crystal & symmetry & theory & result & measured \\
\hline
Cu₆CoO₈ & Fm3̄m & DFT (r2SCAN) & theoretical density 5.20 g/cc; signed distance to the hull of all other phases (positive above) 76 meV per atom; energy of cohesion 4.16 eV per atom; total density of states (TDOS) at EF 0.23 per eV per atom & - \\
Hg₃Cd₈OsSe₁₂ & P1 & r2SCAN+rVV10 & theoretical density 6.52 g/cc; signed distance to the hull of all other phases (positive above) 155 meV per atom; energy of cohesion 2.66 eV per atom & - \\
Ge₂Sb₂S₅ & P3̄m1 & DFT (r2SCAN) & theoretical density 4.18 g/cc; signed distance to the hull of all other phases (positive above) 162 meV per atom; energy of cohesion 3.23 eV per atom & - \\
ordered Hf₂.₅Zr₁.₅N & Ibam & DFT (r2SCAN) & theoretical density 10.68 g/cc; signed distance to the hull of all other phases (positive above) 117 meV per atom; energy of cohesion 6.57 eV per atom; total density of states (TDOS) at EF 0.83 per eV per atom & - \\
Y4In2O & P21/m & r2SCAN+rVV10 & theoretical density 5.46 g/cc; signed distance to the hull of all other phases (positive above) 44 meV per atom; energy of cohesion 4.96 eV per atom; total density of states (TDOS) at EF 0.33 per eV per atom & - \\
ScNiBN & P4/nmm & DFT (r2SCAN) & theoretical density 5.32 g/cc; signed distance to the hull of all other phases (positive above) 23 meV per atom; energy of cohesion 6.14 eV per atom; total density of states (TDOS) at EF 0.36 per eV per atom & - \\
SrGaSn & P6₃/mmc & r2SCAN+rVV10 & theoretical density 5.45 g/cc; signed distance to the hull of all other phases (positive above) -20 meV per atom; energy of cohesion 3.45 eV per atom; total density of states (TDOS) at EF 0.16 per eV per atom & - \\
BaSn₂ & P3̄m1 & rev-vdW-DF2 & theoretical density 5.87 g/cc; signed distance to the hull of all other phases (positive above) -13 meV per atom; total density of states (TDOS) at EF 0.05 per eV per atom & - \\
Sc₈In₇HfF₄₈ & R3̄ & DFT (r2SCAN) & theoretical density 3.77 g/cc; signed distance to the hull of all other phases (positive above) 32 meV per atom; energy of cohesion 5.11 eV per atom & - \\
kesterite Cu₂ZnGeS₄ & I4̄ & DFT (r2SCAN) & theoretical density 4.40 g/cc; signed distance to the hull of all other phases (positive above) -6 meV per atom; energy of cohesion 3.67 eV per atom & Cu2ZnGeS4 (orthorhombic, Pmn21): density 4.37 g/cm³ (experimental density) \\
LiSc₃O₄ & I4/mmm & r2SCAN+rVV10 & theoretical density 4.16 g/cc; signed distance to the hull of all other phases (positive above) 20 meV per atom; energy of cohesion 6.47 eV per atom; total density of states (TDOS) at EF 0.28 per eV per atom & - \\
GdNiO₂ & P2₁/m & DFT (r2SCAN) & theoretical density 6.60 g/cc; signed distance to the hull of all other phases (positive above) 212 meV per atom; energy of cohesion 5.99 eV per atom & - \\
MgTi₃₅ & P6̄m2 & DFT (LDA) & theoretical density 4.85 g/cc; signed distance to the hull of all other phases (positive above) 38 meV per atom; total density of states (TDOS) at EF 0.92 per eV per atom & - \\
Nb₃Be₃C & Fd3̄m & DFT (r2SCAN) & theoretical density 5.93 g/cc; signed distance to the hull of all other phases (positive above) 128 meV per atom; energy of cohesion 5.75 eV per atom; total density of states (TDOS) at EF 0.55 per eV per atom & - \\
Cs4SrSn3Se9 & R3 & r2SCAN+rVV10 & theoretical density 4.71 g/cc; signed distance to the hull of all other phases (positive above) -14 meV per atom; energy of cohesion 3.48 eV per atom & - \\
Ti9GeO20 & C2/m & DFT (r2SCAN) & theoretical density 4.42 g/cc; signed distance to the hull of all other phases (positive above) 20 meV per atom; energy of cohesion 6.58 eV per atom & - \\
Mn7As10O18Br8 & P-1 & r2SCAN+U+rVV10 & theoretical density 4.36 g/cc; signed distance to the hull of all other phases (positive above) -7 meV per atom & - \\
Zn₁₅RhO₁₆ & Cm & DFT (r2SCAN) & theoretical density 5.80 g/cc; signed distance to the hull of all other phases (positive above) 70 meV per atom; energy of cohesion 3.79 eV per atom & - \\
Hf₄BN₂ & Cmcm & DFT-PBEsol & theoretical density 13.38 g/cc; signed distance to the hull of all other phases (positive above) 52 meV per atom; total density of states (TDOS) at EF 0.31 per eV per atom & - \\
BaSrLuBiO₆ & Pc & DFT (r2SCAN) & theoretical density 7.79 g/cc; signed distance to the hull of all other phases (positive above) 12 meV per atom; energy of cohesion 5.41 eV per atom & - \\
CsMn2P2 & I4/mmm & DFT (r2SCAN) & theoretical density 4.16 g/cc; signed distance to the hull of all other phases (positive above) -27 meV per atom; energy of cohesion 3.46 eV per atom; total density of states (TDOS) at EF 0.76 per eV per atom & - \\
Tl₃GdI₆ & C2 & DFT (r2SCAN) & theoretical density 5.28 g/cc; signed distance to the hull of all other phases (positive above) 4 meV per atom; energy of cohesion 2.88 eV per atom & - \\
Sr₂CoNbO₆ & Fm3̄m & r2SCAN+U & theoretical density 5.99 g/cc; signed distance to the hull of all other phases (positive above) -18 meV per atom & - \\
VTc & Pm3̄m & revTPSS & theoretical density 9.19 g/cc; total density of states (TDOS) at EF 0.34 per eV per atom & - \\